Task: estimate the DFT-r2SCAN result for neutral interstitial magnesium (Mg_i) in MgO6V2 (space group #12) (27-atom host supercell) (remark: doubtful: the result may have an error that comes from the set-up or the analysis).
Answer: largest spin moment on one atom 0.711 μB